{"compound": "bare Mo(110)", "system": "C atom (bonded to H, 2 C and Pt, and to Mo of the surface) of intact adsorbed Pt(MeCp)Me3, coverage 0.89 per nm²", "method": "r2SCAN ΔSCF on r2SCAN+rVV10 geometries", "remark": "not checked against measurements; partly dissociated, with a bond stretched by over 18%", "core-level C 1s binding-energy shift (relative to C bonded to H, 2 C and Pt in gaseous Pt(MeCp)Me3, 1.41, 1.43 and 2.33 Å from its heavy neighbours, after adding the adsorbate-free surface's work function) [eV]": -1.25, "initial-state part of the C 1s shift (relative to C bonded to H, 2 C and Pt in gaseous Pt(MeCp)Me3, 1.41, 1.43 and 2.33 Å from its heavy neighbours, after adding the adsorbate-free surface's work function) [eV]": 1.21, "final-state (screening) part of the C 1s shift (relative to C bonded to H, 2 C and Pt in gaseous Pt(MeCp)Me3, 1.41, 1.43 and 2.33 Å from its heavy neighbours, after adding the adsorbate-free surface's work function) [eV]": -2.46}
{"compound": "distorted cubic TaN(100) without adsorbates", "system": "C atom (bonded to 2 F and C, and to Ta of the surface; C-F 1.37 to 1.47 Å, C-C 1.51 Å, C-surface Ta 2.28 Å) of intact adsorbed hexafluorobutadiene, adsorbate coverage of 0.65 per nm²", "method": "PBEsol ΔSCF on r2SCAN+rVV10 geometries", "remark": "not checked against measurements; the thin slab distorts; the surface is metastable, as it has a lower form; the slab is probably too thin, so it may be 0.4 eV off; at best metastable, as a reacted form is lower", "C 1s binding energy shift with respect to C bound to 2 F and another C in gaseous C₄F₆ (adsorbate-free surface's work function added) [eV]": -4.27}
{"compound": "bare β-Si3N4(0001)", "system": "C atom (in C2H5; bonded to 2 H and C, and to Si of the surface; one of 2 alike) of reacted GaEt3 (split into C2H5Ga (on N) and 2 × C2H5 (on Si)), coverage 0.67 per nm²", "method": "HSE06 ΔSCF on r2SCAN+rVV10 geometries", "remark": "not checked against measurements; the surface is metastable, as it has a lower form; other products may be lower", "core-level binding-energy shift of C 1s with respect to C bonded to 2 H, C and Ga in GaEt3 vapor [eV]": -0.37}
{"compound": "amorphous SiO₂ after drying, with 1.4 free OH/nm² and exposed, strained Si centers", "system": "C atom (in C3H8N; bonded to 3 H and N) of reacted Zr(NEtMe)4 (split into C9H24N3Zr (on O and Si) and C3H8N (on Si)), adsorbate coverage of 0.69 per nm²", "method": "HSE06 ΔSCF on r2SCAN+rVV10 geometries", "remark": "not checked against measurements; one small patch, and a learned potential made the glass; the surface is metastable, as it has a lower form; other products may be lower", "C 1s chemical shift relative to C bonded to 3 H and N in gaseous tetrakis(ethylmethylamido)zirconium, averaged over 4 such atoms [eV]": -0.40}